formula & symmetry & case & functional & EA [eV] \\
\hline
CdZnS2 & Cm & (010) surface, 9.8 Å film & PBEsol+D3 & 3.94 \\
Hg2Zn3Te5 & R3m & (11-20) surface, 8.8 Å film & HSE06 & 3.67 \\